Computed values

Zr2Pd2In (P4/mbm, No. 127) was studied in r²SCAN, where its center of gravity of the occupied Pd d-projected DOS equals -3.97 eV.